Ru$_{3}$Y$_{2}$Ge$_{5}$ in #72 / PBEsol, quasi-harmonic to first order / DFT-PBEsol average linear TEC in the range 300–1000 K: 10.0 ×10⁻⁶ K⁻¹ / orientationally averaged linear TEC α at room temperature (GGA-PBEsol): 9.5 ×10⁻⁶ K⁻¹ / average Grüneisen parameter at room temperature (PBEsol): 1.86 / PBEsol temperature derivative of pressure at constant volume at room temperature: 4.22 MPa/K
Rh$_{3}$La$_{2}$Si$_{5}$ in #72 / PBEsol, quasi-harmonic to first order / DFT-PBEsol average linear TEC in the range 300–1000 K: 8.6 ×10⁻⁶ K⁻¹ / orientationally averaged linear TEC α at room temperature (GGA-PBEsol): 7.9 ×10⁻⁶ K⁻¹ / average Grüneisen parameter at room temperature (PBEsol): 1.54 / PBEsol temperature derivative of pressure at constant volume at room temperature: 3.43 MPa/K
antiperovskite InHo$_{3}$N / PBEsol, quasi-harmonic to first order / DFT-PBEsol average linear TEC in the range 300–1000 K: 9.3 ×10⁻⁶ K⁻¹ / orientationally averaged linear TEC α at room temperature (GGA-PBEsol): 8.6 ×10⁻⁶ K⁻¹ / average Grüneisen parameter at room temperature (PBEsol): 1.37 / PBEsol temperature derivative of pressure at constant volume at room temperature: 2.52 MPa/K
anti-Th3P4-type La$_{4}$Sb$_{3}$ / PBEsol, quasi-harmonic to first order / DFT-PBEsol average linear TEC in the range 300–1000 K: 11.4 ×10⁻⁶ K⁻¹ / orientationally averaged linear TEC α at room temperature (GGA-PBEsol): 10.9 ×10⁻⁶ K⁻¹ / average Grüneisen parameter at room temperature (PBEsol): 1.45 / PBEsol temperature derivative of pressure at constant volume at room temperature: 1.93 MPa/K